First-principles data

In solute at the (11-22)[1-100] symmetrical tilt grain boundary in hcp Ru, solute on the Ru site 1.2 Å away from the interface plane, boundary area of 0.95 nm² per solute atom; r²SCAN (remark: this method missed its lab check); energy of the segregated solute minus that of the solute on a substitutional site in bulk Ru: -0.26 eV